Simulation summary

Compound	Symmetry	System	Theory	Remark	Result	lab value
MoPt2Si3 (molybdenum platinum silicide)	Pmc2_1	neutral Mo vacancy, 24-atom cell, from the pure elements	optB88-vdW	doubtful: it includes the strain energy of another functional's geometry	E_form 2.0 eV	-
InGa4N5	R3m	Zn substituting for Ga (site 2 of 4), 1 in 12	PBE	-	substitution energy E_sub 2.2 eV	-
ordered Hf0.25Zr0.25Ti0.5S2	P3m1	neutral antisite Zr on the Ti sublattice (site 2 of 2), 36-atom cell	PBE+D3(BJ)	-	average outward relaxation of the first-neighbor shell around the defect 0.094 Å; displacement d_max of the most displaced host atom 0.096 Å	-
wurtzite gallium nitride	-	(10-10) surface plane, 8.4 Å film	LDA	doubtful: it includes the strain energy of another functional's geometry	specific surface energy 1.8 J m-2	-
ordered GaTe0.5Se0.25S0.25	Pm	two-dimensional crystal, 1 layer	PBE+D3(BJ)	doubtful	E_vac − E_CBM 4.1 eV	-
Mo-Ga compound Mo2Ga5	P4/mbm	(100) surface plane, 4.6 Å film	PBEsol	-	theoretical band gap E_g 0.0 eV	-
TiInO3 (titanium indium oxide)	R3c	-	RPBE	-	net magnetization 0.1 Bohr magnetons per atom	-
AlAs2B	R3m	(11-20) surface plane, 16.7 Å film	LDA	-	theoretical E_g (direct) 0.660 eV	-
Ti3MoN2 (titanium molybdenum nitride)	Imm2	-	r²SCAN	-	mean atomic volume 12 Å^3/atom	-
BiLiSeTe	Pmn2_1	(100) surface plane, 6.7 Å film	LDA	-	E_vac − E_CBM 4.5 eV	-
wurtzite cadmium telluride	P6_3mc	(10-10) surface plane, 16.2 Å film	r2SCAN+rVV10	-	E_vac − E_CBM 4.1 eV	CdTe (F-43m): electron affinity = 4.28 eV (p-type)
KCoMnAs2 (potassium cobalt manganese arsenide)	I-4m2	(100) surface plane, 3.8 Å film	PBEsol	-	average DOS within approximately ±0.2 eV of the Fermi level 0.504 states/eV per atom; spin polarization around the Fermi energy -44.93 %; maximum site-projected spin moment 3.151 μB	-
BiSbSeTe2	R3m	-	PBE+D3(BJ)	-	isotropic shear modulus μ (Hill approximation) 24.43 GPa; aggregate Young's modulus Y (VRH) 60.55 GPa; elastic modulus C11 82.58 GPa; elastic modulus C12 19.95 GPa; elastic modulus C13 26.13 GPa	-
GeO3Ti	P4mm	-	r²SCAN	-	mean atomic volume 13 Å^3/atom	-
ordered BiSbS0.5Te2.5	Pm	-	HSE06@PBE	-	theoretical E_g (direct) 0.634 eV	-
ordered Cd0.5Zn0.5Te	P3m1	(11-20) surface plane, 8.8 Å film	PBE	-	specific surface energy 0.2 J m-2	-
phenacite-type germanium nitride	-	(0001) surface plane, 7.7 Å film	HSE06@PBE	-	theoretical band gap E_g 2.1 eV	-
Cs3NbO8	I-42m	neutral Cs vacancy (12-fold site), 48-atom cell, from the pure elements	r²SCAN	-	E_form 4.3 eV	-
titanium tetrachloride	C2/c	-	LDA	doubtful: it includes the strain energy of another functional's geometry	formation energy -1.8 eV per atom	-
PdTaNbS6 (palladium tantalum niobium sulfide)	Cm	neutral native Nb interstitial, 27-atom cell, from the pure elements	rev-vdW-DF2	doubtful: it includes the strain energy of another functional's geometry	E_form -0.5 eV	-
ordered GeS0.5Te0.5	Cm	(010) surface plane, 4.0 Å film	HSE06@PBE	-	theoretical band gap E_g 1.5 eV	-
CaCd2As2 (calcium cadmium arsenide)	P-3m1	(11-20) surface plane, 6.7 Å film	PBE	-	E_vac − E_VBM 4.4 eV	-
silicon disulfide	P4_2/nmc	two-dimensional crystal, 3 layers	PBE+D3(BJ)	-	E_vac − E_VBM 5.5 eV	-
YTlBr4 (yttrium thallium bromide)	Cmmm	(010) surface plane, 15.7 Å film	PBE	-	E_vac − E_VBM 6.3 eV	-